DFT results

r2SCAN run on monoclinic Li2Mo3N2S4 in Cm finished: density ρ = 4.83 g/cm3, cohesive energy of the solid = 4.71 eV per atom
r2SCAN run on tetragonal LiRhSi in P4/nmm finished: density ρ = 4.74 g/cm3, cohesive energy of the solid = 4.59 eV per atom, total density of states (TDOS) at EF = 0.19 per eV per atom
r2SCAN run on trigonal Hf2OsTi3 in P3112 finished: density ρ = 10.71 g/cm3, energy above the lowest-energy combination of other phases = 129 meV/atom, cohesive energy of the solid = 5.98 eV per atom, total density of states (TDOS) at EF = 1.04 per eV per atom
r2SCAN run on cubic Al3BrK4O12Si3 in P-43n finished: density ρ = 2.44 g/cm3, energy above the lowest-energy combination of other phases = 3 meV/atom, cohesive energy of the solid = 5.70 eV per atom
PBE run on tetragonal Os5Ta3 in I4/mmm finished: density ρ = 19.77 g/cm3, energy above the lowest-energy combination of other phases = 104 meV/atom, cohesive energy of the solid = 8.40 eV per atom, total density of states (TDOS) at EF = 1.13 per eV per atom
r2SCAN run on LiMg2AlO4 in Cmmm finished: density ρ = 3.50 g/cm3, energy above the lowest-energy combination of other phases = 11 meV/atom, cohesive energy of the solid = 5.45 eV per atom
r2SCAN run on orthorhombic AuBaCl2F3Sr in Cmme finished: density ρ = 5.23 g/cm3, energy above the lowest-energy combination of other phases = 33 meV/atom, cohesive energy of the solid = 4.56 eV per atom
r2SCAN run on K2CuAgC4 in P42/mnm finished: density ρ = 2.63 g/cm3, energy above the lowest-energy combination of other phases = 321 meV/atom, cohesive energy of the solid = 4.57 eV per atom
r2SCAN+U run on rhombohedral La2MgMnO6 in R-3 finished: density ρ = 6.45 g/cm3
r2SCAN+rVV10 run on triclinic Cu7O8 in P-1 finished: density ρ = 5.98 g/cm3, cohesive energy of the solid = 4.17 eV per atom, total density of states (TDOS) at EF = 0.165 per eV per atom
r2SCAN run on rhombohedral silver trifluoride in R-3c finished: density ρ = 4.15 g/cm3, energy above the lowest-energy combination of other phases = -37 meV/atom
r2SCAN run on cubic CaF6K2Zn in Fm-3m finished: density ρ = 3.28 g/cm3, energy above the lowest-energy combination of other phases = 20 meV/atom, cohesive energy of the solid = 4.32 eV per atom
r2SCAN+rVV10 run on hexagonal BaMgSeTe in P63mc finished: density ρ = 4.26 g/cm3, energy above the lowest-energy combination of other phases = 160 meV/atom, cohesive energy of the solid = 3.94 eV per atom
r2SCAN+rVV10 run on orthorhombic Ba2BiN2Rh in Cmmm, no spin finished: density ρ = 6.57 g/cm3, cohesive energy of the solid = 4.34 eV per atom, total density of states (TDOS) at EF = 0.212 per eV per atom
r2SCAN run on KSbF6 in Ccce finished: density ρ = 3.44 g/cm3, energy above the lowest-energy combination of other phases = -118 meV/atom, cohesive energy of the solid = 3.86 eV per atom; vs experimental value: KSbF6 (cubic, Ia-3): density = 3.457 g/cm³
r2SCAN+rVV10 run on trigonal Co2Ta2Te4Ti in P-3m1 finished: density ρ = 8.92 g/cm3, energy above the lowest-energy combination of other phases = 157 meV/atom, cohesive energy of the solid = 4.96 eV per atom, total density of states (TDOS) at EF = 0.42 per eV per atom
r2SCAN run on cubic GeOs2W in Fm-3m finished: density ρ = 17.95 g/cm3, energy above the lowest-energy combination of other phases = 507 meV/atom, cohesive energy of the solid = 6.56 eV per atom, total density of states (TDOS) at EF = 0.80 per eV per atom
r2SCAN run on cubic lanthanum manganite in Im-3 finished: density ρ = 6.72 g/cm3, energy above the lowest-energy combination of other phases = 26 meV/atom, cohesive energy of the solid = 6.12 eV per atom, total density of states (TDOS) at EF = 0.11 per eV per atom; vs experimental value: LaMnO3 (Pnma): density = 6.84 g/cm³; LaMnO3 (perovskite, Pnma): cohesive energy = 6.084 eV per atom
PBE run on orthorhombic Br4LuRb in Cmc21 finished: density ρ = 4.15 g/cm3, energy above the lowest-energy combination of other phases = 16 meV/atom, cohesive energy of the solid = 3.56 eV per atom
r2SCAN+rVV10 run on monoclinic La4O4Se3 in Cm, no spin finished: density ρ = 6.15 g/cm3, cohesive energy of the solid = 6.47 eV per atom; vs experimental value: La4O4Se3 (Amm2): density = 6.19 g/cm³ (single crystal, directly measured density)
r2SCAN run on corundum-type Mg4O9Ta2 finished: density ρ = 6.20 g/cm3, energy above the lowest-energy combination of other phases = -28 meV/atom, cohesive energy of the solid = 6.32 eV per atom
r2SCAN+rVV10 run on monoclinic AgCl4Ni in P2/m finished: density ρ = 3.98 g/cm3, energy above the lowest-energy combination of other phases = 36 meV/atom, cohesive energy of the solid = 3.04 eV per atom, total density of states (TDOS) at EF = 0.31 per eV per atom
r2SCAN run on scheelite-type rubidium pertechnetate in I41/a finished: density ρ = 3.66 g/cm3, energy above the lowest-energy combination of other phases = -154 meV/atom, cohesive energy of the solid = 4.91 eV per atom
r2SCAN run on trigonal Co2NiO6 in P-31m finished: density ρ = 4.92 g/cm3, energy above the lowest-energy combination of other phases = 76 meV/atom, cohesive energy of the solid = 4.43 eV per atom